Computed values

crystal, symmetry, case, functional, remark, result
AlBNP, P3m1, "(11-20) surface, 9.5 Å film", TPSS, doubtful: it includes the strain energy of another functional's geometry, surface energy 1.3 J/m2
VCoNi2Si5, Imm2, -, DFT-PBEsol, "doubtful: the average over energy may be far from the value at the Fermi level itself, and can even change the other way", density of states within about 0.2 eV of the Fermi level 0.364 states/eV per atom